crystal & case & functional & number of Al lattice sites left unoccupied & number of O lattice sites left unoccupied & final count of defect atoms (interstitials + shifted atoms + antisites) & number of atoms relocated to another lattice site of their own species & final PKA displacement [Å] \\
\hline
Al2O3 & recoiling O atom, corundum structure, bonded to 4 Al, 190-atom cell at 0 K, kicked about 3° off [11-20], 24° from pointing at a bonded neighbour, on a line that passes 0.2 Å from the O atom 4.8 Å ahead, one trajectory after a recoil of 42.8 eV & r2SCAN molecular dynamics & 0.00 & 1 & 2 & 0.00 & 4.1 \\